formula & space group & functional & remark & formation energy referenced to the C2/m phases of TiO and ZrO [meV/atom] \\
\hline
ordered Zr$_{0.8}$Ti$_{0.2}$O & C2/m, monoclinic & vdW-DF & doubtful: it includes the strain energy of another functional's geometry & 22.80 \\